Calculated properties

## BaPdS$_2$O$_8$ (C2/m, No. 12)
r2SCAN with HSE06 band edges results
remark: only lower bounds
n-type doping limit below the CBM: 0.66 eV